Computed values

At the DFT (PBEsol) level, CrNiAs (Pmm2, No. 25) shows a mass per unit volume of 7.942 g cm⁻³, an avg. NN distance r_NN of 2.355 Å, a unit cell dimension a of 3.568 Å, a unit-cell edge length b of 3.598 Å, a cell parameter along the c axis of 6.046 Å and an average distance from Cr to its 9 nearest neighbors of 2.569 Å. According to DFT (r2SCAN), Re6GaIr (P4/mmm) (1 + 1 superlattice) has a mass per unit volume of 19.60 g cm⁻³, an avg. NN distance r_NN of 2.728 Å, a unit cell dimension a of 3.882 Å, a cell parameter along the c axis of 7.757 Å, an average distance from Ir to its 12 nearest neighbors of 2.730 Å and an average distance from Ga to its 12 nearest neighbors of 2.758 Å. At the DFT (PBE) level, PbSnSeTe (R3m, No. 160) shows a mass per unit volume of 7.005 g cm⁻³, an avg. NN distance r_NN of 3.099 Å, a unit cell dimension a of 4.464 Å, a cell parameter along the c axis of 21.95 Å and an average distance from Se to its 6 nearest neighbors of 3.091 Å. According to DFT (PBE), Ta₂NbVC₂ (P3m1, No. 156) (1/1 SL) has a mass per unit volume of 11.01 g cm⁻³, an avg. NN distance r_NN of 2.151 Å, a unit cell dimension a of 3.083 Å, a cell parameter along the c axis of 9.706 Å, an average distance from Nb to its 3 nearest neighbors of 2.184 Å and an average distance from V to its 3 nearest neighbors of 2.084 Å. At the DFT (PBE) level, PdPtNi2Ge4 (Pm) (2 + 2 superlattice) shows a mass per unit volume of 9.671 g cm⁻³, an avg. NN distance r_NN of 2.426 Å, a unit cell dimension a of 6.084 Å, a unit-cell edge length b of 3.560 Å, a cell parameter along the c axis of 11.25 Å and a β (conventional cell) of 90.00 deg. At the DFT (PBE) level, Li2CuSb (F-43m) shows a mass per unit volume of 5.175 g cm⁻³, an avg. NN distance r_NN of 2.748 Å, a unit cell dimension a of 6.347 Å and an average distance from Sb to its 8 nearest neighbors of 2.748 Å. At the DFT (PBEsol) level, PbSnSSe (R3m, No. 160) shows a mass per unit volume of 6.985 g cm⁻³, an avg. NN distance r_NN of 2.925 Å, a unit cell dimension a of 4.188 Å, a cell parameter along the c axis of 20.52 Å and an average distance from Se to its 6 nearest neighbors of 3.003 Å. At the DFT (PBEsol) level, Co2NiIrAl4 (P4/mmm) (2 + 2 superlattice) shows a mass per unit volume of 8.245 g cm⁻³, an avg. NN distance r_NN of 2.486 Å, a unit cell dimension a of 4.076 Å, a cell parameter along the c axis of 11.56 Å, an average distance from Ni to its 8 nearest neighbors of 2.470 Å and an average distance from Ir to its 8 nearest neighbors of 2.527 Å. At the DFT (PBEsol) level, AuCuPd (P2/m) (1 + 1 superlattice) shows a mass per unit volume of 14.04 g cm⁻³, an avg. NN distance r_NN of 2.593 Å, a unit cell dimension a of 4.565 Å, a unit-cell edge length b of 2.895 Å, a cell parameter along the c axis of 6.617 Å and a β (conventional cell) of 97.07 deg. At the DFT (PBEsol) level, V₆NiSi (P4̄m2, No. 115) (2/2 SL) shows a mass per unit volume of 6.517 g cm⁻³, an avg. NN distance r_NN of 2.367 Å, a unit cell dimension a of 4.638 Å, a cell parameter along the c axis of 9.295 Å, an average distance from Ni to its 12 nearest neighbors of 2.587 Å and an average distance from Si to its 12 nearest neighbors of 2.602 Å. In the lab, HfSeS (CdI2 type, P-3m1) shows a = 3.682 Å. According to PBE+D3(BJ), HfSeS (P3̄m1, No. 164) (2/2 SL) has a mass per unit volume of 7.009 g cm⁻³, an avg. NN distance r_NN of 2.605 Å, a unit cell dimension a of 3.661 Å, a cell parameter along the c axis of 11.82 Å, an average distance from Se to its 3 nearest neighbors of 2.657 Å and an average distance from S to its 3 nearest neighbors of 2.553 Å. At the DFT (PBEsol) level, TiRuRhCo (Pmmm, No. 47) shows a mass per unit volume of 10.05 g cm⁻³, an avg. NN distance r_NN of 2.606 Å, a unit cell dimension a of 3.627 Å, a unit-cell edge length b of 3.743 Å, a cell parameter along the c axis of 3.783 Å and an average distance from Ti to its 12 nearest neighbors of 2.629 Å.